zircon-type ScPO4 (I41/amd), Sm on Sc's site, in the growth that favours it most by r2SCAN with HSE06 band edges → ΔE_f(q = 0) with the Fermi energy at the VBM 0.79 eV
Zr5Ga2C3 (R-3m), neutral zirconium-site vacancy, 6c position, (x, y, z) = (0, 0, 0.19), zirconium-rich environment by r2SCAN → formation energy without structural relaxation 6.29 eV, variation of the total magnetic moment 0.0 Bohr magnetons
rock-salt LaAs (Fm-3m), (110) surface, ending in LaAs over LaAs by r2SCAN+rVV10 → work function Φ 3.41 eV
(110)-oriented Ag2ZnGeTe4 surface (I-4), top layer Te, then AgZn, from the bulk band edges by HSE06 → electron affinity χ 5.12 eV
WCoP (Pnma), dilute Cu solute by r2SCAN (remark: it replaces W; with a chemical potential of 0.0 eV for the replaced atom) → solution energy referenced to the solute's elemental chemical potential 0.44 eV
SnO (Cmce) by r2SCAN+rVV10 → formation energy per atom -1.27 eV/atom; vs expt.: SnO (romarchite, P4/nmm): formation enthalpy = -285.8 kJ/mol, or -1.481 eV/atom
(100)-oriented CaNi5Si2 surface (Immm), top layer CaNi5Si2, then CaNi5Si2 by r2SCAN → outward displacement of the outermost Ca atoms relative to the slab centre 0.16 angstrom, outward displacement of the outermost Si atoms relative to the slab centre 0.08 angstrom
Sr2BiScO6 (P2_1/c), scandium-on-bismuth antisite, in the growth regime where the defect forms most readily by r2SCAN with HSE06 band edges → ΔE_f(q = 0) with the Fermi energy at the VBM 2.36 eV, ΔE_f(q = -1) with the Fermi energy at the VBM 3.41 eV, ΔE_f(q = -2) with the Fermi energy at the VBM 4.74 eV
Mg2GaPN4 (Pmn2_1), magnesium-site vacancy by r2SCAN with HSE06 band edges → zero-phonon line (ZPL) for electron capture at q = -1 2.14 eV, relaxation energy for electron capture in charge state -1 0.68 eV, avg. phonon energy (e⁻ capture at q = -1) 84 meV, lower-bound Huang-Rhys factor for capture of an electron by the defect with charge -1 8.1, classical electron capture barrier ΔE_b (initial charge -1) 0.78 eV, free-to-bound emission peak (radiative electron capture, initial q = -1) 1.45 eV
Sc6WO12 (R-3), substitutional carbon impurity at the oxygen site, 18f position, fractional coordinates 0.02, 0.18, 0.88, synthesis conditions most favouring the defect by r2SCAN with HSE06 band edges (remark: further charges may be stable) → ΔE_f(q = -2) with the Fermi energy at the VBM 10.23 eV
Ba2CaSi2O6 (R-3m), (01-15) surface, ending in BaO over SiO2, from the bulk band edges by HSE06 → electron affinity χ 0.98 eV
InGaZnO4 (P2/m), indium-site vacancy complexed with a substitutional aluminum impurity at the gallium site, ordered arrangement of the alloy atoms by HSE06 (remark: Al_Ga–v_In can rearrange into a lower defect) → total magnetisation (charge state -3) 0 Bohr magnetons
Na3SbO3 (I-43m), substitutional chromium impurity at the antimony site by r2SCAN with HSE06 band edges → trap level E_t − E_v (+/0) 1.21 eV, trap depth E_c − E_t (+/0) 2.88 eV, trap level E_t − E_v (0/-) 3.23 eV, trap depth E_c − E_t (0/-) 0.85 eV
Cu2GaAlS4 (I-4), (102) surface, ending in Cu2GaAlS4 over Cu2GaAlS4, from the bulk band edges by HSE06 → ionization energy 6.16 eV
(01-12)-oriented Sc2(CN2)3 surface (R-3c), top layer N, then C, from the bulk band edges by HSE06 → ionization energy 7.51 eV
(011)-oriented Ba2BiAlS5 surface (Pnma), top layer BaS, then BiS2, from the bulk band edges by HSE06 → ionization energy 5.40 eV